Computed values

compound & symmetry & system & theory & remark & result \\
\hline
chalcopyrite CuGaSe2 & I-42d & Ti substituting for Cu, 1 in 8 & PBEsol+DMFT & - & maximum long-time d-shell magnetic moment in the paramagnetic phase 1.888 μ_B; largest equal-time local magnetic moment of any d shell 2.135 μ_B \\
Mo$_{3}$VS$_{3}$Se$_{5}$ & P3m1 & Ti$_{\mathrm{Mo}}$ (site 1 of 3), 1 in every 9 substituted & PBEsol+DMFT & - & maximum long-time d-shell magnetic moment in the paramagnetic phase 0.566 μ_B; largest equal-time local magnetic moment of any d shell 1.838 μ_B \\
L12 Ni3Fe & Pm-3m & Ti substituting for Fe, 25% Ti & PBEsol+DMFT & - & maximum long-time d-shell magnetic moment in the paramagnetic phase 2.546 μ_B; largest equal-time local magnetic moment of any d shell 2.755 μ_B \\
W$_{2}$V$_{2}$S$_{5}$Te$_{3}$ & P3m1 & neutral Va$_{\mathrm{Te}}$ (site 2 of 3), simulation box of 36 atoms & PBEsol+DMFT & - & maximum long-time d-shell magnetic moment in the paramagnetic phase 0.680 μ_B; largest equal-time local magnetic moment of any d shell 1.940 μ_B \\
Cr & Im$\bar{3}$m & Co$_{\mathrm{Cr}}$, doped with 6.25% cobalt & PBEsol+DMFT & - & maximum long-time d-shell magnetic moment in the paramagnetic phase 0.672 μ_B; largest equal-time local magnetic moment of any d shell 1.961 μ_B \\
In2MnNiO6 & P21/c & (010) surface, 8.0 Å film & PBEsol+DMFT & - & maximum long-time d-shell magnetic moment in the paramagnetic phase 2.966 μ_B; largest equal-time local magnetic moment of any d shell 3.151 μ_B \\
CoIn2 & I4/mcm & - & PBEsol+DMFT & - & maximum long-time d-shell magnetic moment in the paramagnetic phase 0.246 μ_B; largest equal-time local magnetic moment of any d shell 1.401 μ_B; quasiparticle mass enhancement 1/Z 1.405 \\
Cr$_{2}$CoGe(110) surface & F$\bar{4}$3m & 6.0 Å thick & PBEsol+DMFT & - & maximum long-time d-shell magnetic moment in the paramagnetic phase 2.826 μ_B; largest equal-time local magnetic moment of any d shell 3.293 μ_B \\
Cd4MnS4Se & I-4 & (100) surface, 4.6 Å film & PBEsol+DMFT & - & maximum long-time d-shell magnetic moment in the paramagnetic phase 4.736 μ_B; largest equal-time local magnetic moment of any d shell 4.764 μ_B \\
Hf2VN3 & P-3m1 & Ta substituting for V, 1 in 4 & PBEsol+DMFT & - & maximum long-time d-shell magnetic moment in the paramagnetic phase 1.475 μ_B; largest equal-time local magnetic moment of any d shell 2.186 μ_B \\
wolframite-type ScNbO4 & P2/c & Mn substituting for Nb, 1 in 4 & PBEsol+DMFT & - & maximum long-time d-shell magnetic moment in the paramagnetic phase 2.272 μ_B; largest equal-time local magnetic moment of any d shell 2.658 μ_B \\
In$_{2}$MnZr$_{2}$S$_{6}$ & C2/m & - & PBEsol+DMFT & not the ground state & maximum long-time d-shell magnetic moment in the paramagnetic phase 4.734 μ_B; largest equal-time local magnetic moment of any d shell 4.762 μ_B \\
CsNiCl3-type RbCoCl$_{3}$ & - & - & PBEsol+DMFT & - & maximum long-time d-shell magnetic moment in the paramagnetic phase 2.881 μ_B; largest equal-time local magnetic moment of any d shell 2.902 μ_B \\
YFe$_{2}$Ge$_{2}$ & I4/mmm & - & PBEsol+DMFT & - & maximum long-time d-shell magnetic moment in the paramagnetic phase 0.615 μ_B; largest equal-time local magnetic moment of any d shell 1.834 μ_B; quasiparticle mass enhancement 1/Z 1.673 \\
TiMnRuSn & F-43m & (110) surface, 8.7 Å film & PBEsol+DMFT & - & maximum long-time d-shell magnetic moment in the paramagnetic phase 3.362 μ_B; largest equal-time local magnetic moment of any d shell 3.530 μ_B \\
TiNb$_{3}$S$_{6}$ & P6$_{3}$22 & - & PBEsol+DMFT & - & maximum long-time d-shell magnetic moment in the paramagnetic phase 0.992 μ_B; largest equal-time local magnetic moment of any d shell 1.662 μ_B \\
thiospinel NiCo$_{2}$S$_{4}$ & - & neutral Va$_{\mathrm{Ni}}$, simulation box of 28 atoms & PBEsol+DMFT & - & maximum long-time d-shell magnetic moment in the paramagnetic phase 0.138 μ_B; largest equal-time local magnetic moment of any d shell 1.351 μ_B \\
K2H6CoP2O8 & C2/m & - & PBEsol+DMFT & - & maximum long-time d-shell magnetic moment in the paramagnetic phase 2.882 μ_B; largest equal-time local magnetic moment of any d shell 2.902 μ_B \\
Mn$_{3}$Co$_{7}$(101) surface & P4/mmm & 4.8 Å thick & PBEsol+DMFT & not the ground state & maximum long-time d-shell magnetic moment in the paramagnetic phase 3.349 μ_B; largest equal-time local magnetic moment of any d shell 3.551 μ_B \\
Cs2MgMnCl6 & I4/mmm & Br substituting for Cl, 1 in 18 & PBEsol+DMFT & - & maximum long-time d-shell magnetic moment in the paramagnetic phase 4.878 μ_B; largest equal-time local magnetic moment of any d shell 4.891 μ_B \\
defect antifluorite Li$_{6}$CoO$_{4}$ & - & - & PBEsol+DMFT & - & maximum long-time d-shell magnetic moment in the paramagnetic phase 2.848 μ_B; largest equal-time local magnetic moment of any d shell 2.875 μ_B \\
TiTaCN & R3m & - & PBEsol+DMFT & - & maximum long-time d-shell magnetic moment in the paramagnetic phase 0.035 μ_B; largest equal-time local magnetic moment of any d shell 1.502 μ_B \\
BaCuNiF$_{6}$ & C2 & - & PBEsol+DMFT & - & maximum long-time d-shell magnetic moment in the paramagnetic phase 1.923 μ_B; largest equal-time local magnetic moment of any d shell 1.942 μ_B \\
tetragonal BaMoO$_{4}$ & - & Ni$_{\mathrm{Mo}}$, 1 in every 4 substituted & PBEsol+DMFT & - & maximum long-time d-shell magnetic moment in the paramagnetic phase 0.000 μ_B; largest equal-time local magnetic moment of any d shell 1.288 μ_B \\